First-principles data

BaCoRhO6 [P1] by r2SCAN meta-GGA -> antiferromagnetic-to-paramagnetic transition temperature 67 K, magnetic transition temperature from mean-field theory (MFT) 169 K, Curie–Weiss temperature 73 K, width of the magnon spectrum 119 meV, spin-wave velocity v<sub>sw</sub> (maximum) 10 km/s, minimum spin-wave velocity 2.2 km/s
NiV<sub>2</sub>Se<sub>4</sub> [P-3m1] by r2SCAN meta-GGA -> antiferromagnetic-to-paramagnetic transition temperature 344 K, magnetic transition temperature from mean-field theory (MFT) 497 K, Curie–Weiss temperature -159 K, width of the magnon spectrum 222 meV
VMoTe<sub>4</sub> [Cm] by r2SCAN meta-GGA -> antiferromagnetic-to-paramagnetic transition temperature 95 K, spin-wave velocity v<sub>sw</sub> (maximum) 37 km/s, minimum spin-wave velocity 14 km/s
KCoO<sub>2</sub> [P4/nmm] by r2SCAN meta-GGA -> antiferromagnetic-to-paramagnetic transition temperature 235 K, magnetic transition temperature from mean-field theory (MFT) 570 K, Curie–Weiss temperature -605 K, width of the magnon spectrum 81 meV, spin-wave velocity v<sub>sw</sub> (maximum) 32 km/s
Nb<sub>6</sub>FeIr [Pm-3] by r2SCAN meta-GGA -> antiferromagnetic-to-paramagnetic transition temperature 288 K, magnetic transition temperature from mean-field theory (MFT) 505 K
CrRh [Pmma] by r2SCAN meta-GGA -> antiferromagnetic-to-paramagnetic transition temperature 754 K
TiBi [P6<sub>3</sub>/mmc] by r2SCAN meta-GGA (remark: The state that began with all its spins parallel has lost its moments, and lies 12 meV per spin above this order in r2SCAN, which is far less than parallel spins do in the model. So its spins don't follow the model, and none of these values can be relied on) -> antiferromagnetic-to-paramagnetic transition temperature 91 K
Cr2O3 [R-3c] by r2SCAN meta-GGA -> antiferromagnetic-to-paramagnetic transition temperature 237 K, magnetic transition temperature from mean-field theory (MFT) 334 K, width of the magnon spectrum 69 meV; vs experimental value: Néel temperature = 307 K (approximate)
SrLaY2Fe [P4/mmm] by r2SCAN meta-GGA -> antiferromagnetic-to-paramagnetic transition temperature 285 K, magnetic transition temperature from mean-field theory (MFT) 386 K, Curie–Weiss temperature 81 K, width of the magnon spectrum 203 meV, spin-wave velocity v<sub>sw</sub> (maximum) 65 km/s
Rb<sub>2</sub>MnCrS<sub>4</sub> [Fddd] by r2SCAN meta-GGA -> antiferromagnetic-to-paramagnetic transition temperature 19 K, magnetic transition temperature from mean-field theory (MFT) 231 K, Curie–Weiss temperature -54 K, width of the magnon spectrum 60 meV
CuMnIO6 [P42nm] by r2SCAN meta-GGA -> antiferromagnetic-to-paramagnetic transition temperature 249 K, magnetic transition temperature from mean-field theory (MFT) 366 K, Curie–Weiss temperature -251 K, width of the magnon spectrum 224 meV, spin-wave velocity v<sub>sw</sub> (maximum) 18 km/s, minimum spin-wave velocity 14 km/s
CaCuO2 [P4/mmm] by r2SCAN meta-GGA -> antiferromagnetic-to-paramagnetic transition temperature 257 K
Y<sub>2</sub>NbCo<sub>2</sub> [Immm] by r2SCAN meta-GGA (remark: With all its spins parallel, the crystal lies 10 meV per spin above this order in r2SCAN, which is far less than in the model. So its spins don't follow the model, and none of these values can be relied on) -> antiferromagnetic-to-paramagnetic transition temperature 140 K, magnetic transition temperature from mean-field theory (MFT) 287 K, Curie–Weiss temperature 75 K
RaFeN<sub>3</sub> [Cmcm] by r2SCAN meta-GGA -> antiferromagnetic-to-paramagnetic transition temperature 1030 K
CaMn<sub>2</sub>O<sub>6</sub> [C2/m] by r2SCAN meta-GGA -> antiferromagnetic-to-paramagnetic transition temperature 206 K, Curie–Weiss temperature -45 K, minimum spin-wave velocity 2.8 km/s
RaFeO<sub>3</sub> [R3m] by r2SCAN meta-GGA -> antiferromagnetic-to-paramagnetic transition temperature 341 K, width of the magnon spectrum 109 meV, spin-wave velocity v<sub>sw</sub> (maximum) 8.4 km/s, minimum spin-wave velocity 3.5 km/s
TiPt<sub>3</sub>Zn<sub>2</sub> [P4/mmm] by r2SCAN meta-GGA -> antiferromagnetic-to-paramagnetic transition temperature 109 K
Ca2Fe3O8 [P-1] by r2SCAN meta-GGA -> antiferromagnetic-to-paramagnetic transition temperature 203 K, magnetic transition temperature from mean-field theory (MFT) 512 K, Curie–Weiss temperature -551 K, width of the magnon spectrum 72 meV, spin-wave velocity v<sub>sw</sub> (maximum) 24 km/s, minimum spin-wave velocity 3.3 km/s
VPd4Ag [Pmmm] by r2SCAN meta-GGA -> antiferromagnetic-to-paramagnetic transition temperature 296 K, spin-wave velocity v<sub>sw</sub> (maximum) 93 km/s
Ag<sub>2</sub>PtF<sub>8</sub> [C2/m] by r2SCAN meta-GGA -> antiferromagnetic-to-paramagnetic transition temperature 22 K
bismuth chromite [P2<sub>1</sub>/c] by r2SCAN meta-GGA -> antiferromagnetic-to-paramagnetic transition temperature 81 K, magnetic transition temperature from mean-field theory (MFT) 167 K, width of the magnon spectrum 30 meV; vs experimental value: BiCrO3 (monoclinic, C2/c): Néel temperature = 110 K
CaFeRuAs2 [I-4m2] by r2SCAN meta-GGA -> antiferromagnetic-to-paramagnetic transition temperature 544 K, minimum spin-wave velocity 36 km/s
V2NiGa [P4/mmm] by r2SCAN meta-GGA (remark: The state that began with all its spins parallel has lost its moments, and lies 42 meV per spin above this order in r2SCAN, which is far less than parallel spins do in the model. So its spins don't follow the model, and none of these values can be relied on) -> antiferromagnetic-to-paramagnetic transition temperature 330 K
TaVPt<sub>2</sub> [Cmmm] by r2SCAN meta-GGA (remark: The state that began with all its spins parallel has lost its moments, and lies 92 meV per spin above this order in r2SCAN, which is far less than parallel spins do in the model. So its spins don't follow the model, and none of these values can be relied on) -> antiferromagnetic-to-paramagnetic transition temperature 408 K, spin-wave velocity v<sub>sw</sub> (maximum) 120 km/s
CoNi<sub>3</sub>Al<sub>4</sub> [P4/mmm] by r2SCAN meta-GGA -> antiferromagnetic-to-paramagnetic transition temperature 163 K, magnetic transition temperature from mean-field theory (MFT) 217 K, width of the magnon spectrum 263 meV, spin-wave velocity v<sub>sw</sub> (maximum) 46 km/s, minimum spin-wave velocity 33 km/s
Ba<sub>3</sub>Fe<sub>2</sub>RhO<sub>9</sub> [P-3m1] by r2SCAN meta-GGA -> antiferromagnetic-to-paramagnetic transition temperature 462 K, width of the magnon spectrum 104 meV, spin-wave velocity v<sub>sw</sub> (maximum) 19 km/s
V2CrZn [P4/mmm] by r2SCAN meta-GGA (remark: The state that began with all its spins parallel has lost its moments, and lies 8.9 meV per spin above this order in r2SCAN, which is far less than parallel spins do in the model. So its spins don't follow the model, and none of these values can be relied on) -> antiferromagnetic-to-paramagnetic transition temperature 214 K, magnetic transition temperature from mean-field theory (MFT) 250 K, Curie–Weiss temperature 17 K, width of the magnon spectrum 224 meV, spin-wave velocity v<sub>sw</sub> (maximum) 59 km/s
LiMnAs [P4/nmm] by r2SCAN meta-GGA -> antiferromagnetic-to-paramagnetic transition temperature 323 K, spin-wave velocity v<sub>sw</sub> (maximum) 31 km/s; vs experimental value: Néel temperature = 374 K
FrMnP [P4/nmm] by r2SCAN meta-GGA -> antiferromagnetic-to-paramagnetic transition temperature 311 K, spin-wave velocity v<sub>sw</sub> (maximum) 33 km/s
WCoNi [Imm2] by r2SCAN meta-GGA -> antiferromagnetic-to-paramagnetic transition temperature 77 K, magnetic transition temperature from mean-field theory (MFT) 120 K, Curie–Weiss temperature -108 K, width of the magnon spectrum 88 meV, spin-wave velocity v<sub>sw</sub> (maximum) 30 km/s, minimum spin-wave velocity 22 km/s
HfMnAl5 [P4/mmm] by r2SCAN meta-GGA -> antiferromagnetic-to-paramagnetic transition temperature 706 K, magnetic transition temperature from mean-field theory (MFT) 1000 K, Curie–Weiss temperature 103 K, width of the magnon spectrum 305 meV, spin-wave velocity v<sub>sw</sub> (maximum) 110 km/s
MnRh<sub>2</sub>Al<sub>8</sub> [Immm] by r2SCAN meta-GGA -> antiferromagnetic-to-paramagnetic transition temperature 188 K, magnetic transition temperature from mean-field theory (MFT) 279 K, Curie–Weiss temperature 113 K, width of the magnon spectrum 105 meV, spin-wave velocity v<sub>sw</sub> (maximum) 42 km/s